At the harmonic transition-state theory on rev-vdW-DF2 level, the reaction RuO3* → RuO2* + O* on Ru(10-11) (remark: this method missed its lab check on barriers) shows a log10(k_1/s⁻¹), forward step, T = 200 °C of 12.0, a log10(k_1/s⁻¹), forward step, T = 300 °C of 12.2, a log10(k_1/s⁻¹), forward step, T = 400 °C of 12.3, a log10 of the site-normalized backward rate constant in s⁻¹ at unit coverages, 300 °C of 0.8 and a log10 of the reaction probability per gas-surface collision at 300 °C of 0.0.